{"formula": "reaction Ru(MeCp)2* + O* → Ru(cyclo[C(CH2)CHCHCHCH])(MeCp)* + OH* on Ru(0001)", "xc": "harmonic transition-state theory on rev-vdW-DF2", "remark": "this method missed its lab check on barriers", "log10 of the site-normalized forward rate constant in s⁻¹ at unit coverages, 200 °C": -1.1, "log10 of the site-normalized forward rate constant in s⁻¹ at unit coverages, 300 °C": 1.4, "log10 of the site-normalized forward rate constant in s⁻¹ at unit coverages, 400 °C": 3.2, "log10 of the reverse rate coefficient in s⁻¹ per surface site at 300 °C, for unit coverages of the reacting species": -9.6}
{"formula": "step acac + O → CH₃C(O)CHC(CH₂)O + OH with all species adsorbed on molybdenum (321)", "case": "acac: acetylacetonate", "xc": "harmonic transition-state theory on RPBE//rev-vdW-DF2", "log10 of the site-normalized forward rate constant in s⁻¹ at unit coverages, 200 °C": 2.6, "log10 of the site-normalized forward rate constant in s⁻¹ at unit coverages, 300 °C": 4.4, "log10 of the site-normalized forward rate constant in s⁻¹ at unit coverages, 400 °C": 5.7, "log10 of the reverse rate coefficient in s⁻¹ per surface site at 300 °C, for unit coverages of the reacting species": 6.0}
{"formula": "the reaction CHNH2* → CHNH* + H* on Rh(111)", "xc": "harmonic transition-state theory on rev-vdW-DF2", "remark": "this method missed its lab check on barriers", "log10 of the rate constant of the forward reaction in s⁻¹ at 200 °C": 5.0, "log10 of the rate constant of the forward reaction in s⁻¹ at 300 °C": 6.5, "log10 of the rate constant of the forward reaction in s⁻¹ at 400 °C": 7.6, "log10 of the reverse rate coefficient in s⁻¹ per surface site at 300 °C, for unit coverages of the reacting species": 4.2}